Computed values

With r2SCAN meta-GGA, we obtain for Li2PtGa [F-43m] a formation enthalpy of -0.69 eV atom⁻¹.
Calculations on cotunnite-type lead dibromide with optB86b-vdW yield a formation enthalpy of -0.93 eV atom⁻¹. As measured, PbBr2 (Pnma) has a formation enthalpy of -66.35 kcal/mol, or -0.9591 eV/atom.
Calculations on the Pd-Al compound PdAl2 [No. 225] with DFT (PBEsol) yield a formation enthalpy of -0.61 eV atom⁻¹.
Calculations on silver plumbite [No. 15] with r2SCAN meta-GGA yield a formation enthalpy of -0.63 eV atom⁻¹.
With r2SCAN meta-GGA, we obtain for tellurium(IV) oxide [No. 62] a formation enthalpy of -0.98 eV atom⁻¹. Experimentally, TeO2 (P41212) has a formation enthalpy of -77.3 kcal/mol (298 K).
Calculations on KNaCl2 [P4/mmm] with r2SCAN+rVV10 yield a formation enthalpy of -2.16 eV atom⁻¹.
With r2SCAN meta-GGA, we obtain for lead hydroxide chloride [No. 186] a formation enthalpy of -1.25 eV atom⁻¹. As measured, Pb(OH)Cl (laurionite, Pnma) has a formation enthalpy of -110.1 kcal/mol.
Calculations on LiIr2Be [P-6m2] with r2SCAN meta-GGA yield a formation enthalpy of -0.35 eV atom⁻¹.